DFT results

Calculations on NaBaScWO6 (space group F-43m) with GGA-PBEsol yield a bulk elastic modulus of 161 GPa. With SevenNet-0 (machine-learned potential), we obtain for Ag$_{2}$TaNb$_{5}$O$_{16}$ (silver tantalum niobium oxide) (space group P1, No. 1) a bulk elastic modulus of 102 GPa.